Calculated properties

With HSE06 ΔSCF on r²SCAN+rVV10 geometries, we obtain for an N atom (in C7H13HfN2; bonded to 2 C and Hf; accepting an H bond from N) of the adsorbed product of the step N-Hf(C5H5)(NMe2)2* + NH3 → N-Hf(C5H5)(NH2)(NMe2)* + HNMe2 (earlier: HfCp(NMe2)3 binds at N-H and loses NMe2 as HNMe2) on β-Si3N4(0001) termination carrying 6.0 NH2 + 6.0 NH per nm² (θ = 0.67 nm⁻²) (remark: its lab check passed, but had no case like this; the product may have lower forms) a N 1s binding energy (referenced to the vacuum level of the adsorbate-free surface, calibrated to one measured line) of 401.84 eV and a binding energy offset of the nitrogen 1s photoemission peak from the substrate's own peak of 1.41 eV. Calculations on an N atom (in a molecule with no bond to the surface; bonded to H and 2 C; donating an H bond to O) of intact adsorbed pyrrole on α-cristobalite SiO2(101) slab with single (Q3) silanols at a coverage of 4.9 nm⁻² (θ = 0.61 nm⁻²) with r²SCAN ΔSCF on r²SCAN+rVV10 geometries (remark: its lab check passed, but had no case like this) yield a N 1s binding energy (referenced to the vacuum level of the adsorbate-free surface, calibrated to one measured line) of 405.70 eV.